Computed values

compound	space group	theory	result
LaFeAl	C2/m, monoclinic	DFT-r2SCAN	La 5d orbital occupancy per atom 2.4; EF-referenced center of mass of the occupied La 5d partial DOS -2.02 eV; La 4f orbital occupancy per atom 0.2; EF-referenced center of mass of the occupied La 4f partial DOS -1.37 eV; Fe 3d orbital occupancy per atom 6.8; EF-referenced center of mass of the occupied Fe 3d partial DOS -2.28 eV
TaFe4Ag	F-43m, cubic	DFT-r2SCAN	Ta 5d orbital occupancy per atom 4.2; EF-referenced center of mass of the occupied Ta 5d partial DOS -2.51 eV; Fe 3d orbital occupancy per atom 6.8; EF-referenced center of mass of the occupied Fe 3d partial DOS -2.57 eV; Ag 4d orbital occupancy per atom 9.7; EF-referenced center of mass of the occupied Ag 4d partial DOS -5.45 eV